{"formula": "Mn3Ni3Sn2", "sg": "Amm2", "case": "-2.4% (001) biaxial strain", "xc": "vdW-DF-C09", "electronic density of states near the Fermi level (within about 0.2 eV) [states/eV per atom]": 0.848, "degree of spin polarisation around EF [%]": -3.96, "largest local spin magnetic moment μ_spin [μ_B]": 2.154}
{"formula": "AsBi3Nb2Ta2", "sg": "C2", "case": "+2% (001) biaxial strain", "xc": "DFT (LDA)", "electronic density of states near the Fermi level (within about 0.2 eV) [states/eV per atom]": 0.299, "half-trace of the in-plane stress tensor (compression negative) [GPa]": 5.690}